First-principles data

monoclinic zirconium oxide (P2₁/c, No. 14), Sr on the Zr site paired with Nb on the Zr site, lowest-energy structure taken separately for each charge by DFT-HSE06 (remark: the pair may not be bound; not checked against measurements) => trace of the relaxation volume tensor for q = -3, EF at the VBM 14.5 Å^3, trace of the relaxation volume tensor for q = -3, EF at the CBM 16.2 Å^3
gallium(III) nitride, S on the N site paired with Cd on the Ga site, lowest-energy structure taken separately for each charge by DFT-HSE06 (remark: not checked against measurements) => trace of the relaxation volume tensor for q = +1, EF at the VBM 20.4 Å^3, trace of the relaxation volume tensor for q = +1, EF at the CBM 26.5 Å^3, biaxial strain coefficient of the formation energy ((001) plane, tensile strain positive) in charge state +1, Fermi energy at the valence-band maximum -362 meV/%, rate of change of the formation energy with uniaxial-stress tensile strain along [100], q = +1, Fermi energy at the valence band edge, lowest value over orientations -144 meV/%, max. dE_f/dε over orientations (uniaxial stress ∥ [100], tensile ε > 0, q = +1, EF = E_VBM) -99 meV/%